Calculated properties

1. Ba3Zn2Ga2 (space group C2/m): r2SCAN CIELAB lightness L* 75, a* (CIELAB colour) 4, colour coordinate b* 7, C* value in CIELAB color space 8